formula; space group; case; method; distance from the Mo atom to its nearest neighbour, Sb (charge 0) [Å]; displacement of the Mo atom from the lattice site (charge 0) [Å]; distance from the Mo atom to its nearest neighbour, Sb (charge -1) [Å]; displacement of the Mo atom from the lattice site (charge -1) [Å]
ordered Ga0.5Al0.5Sb; #115; Mo replacing Al (Mo_Al), atomically ordered alloy; hybrid DFT (HSE06); 2.69; 0.12; 2.71; 0.08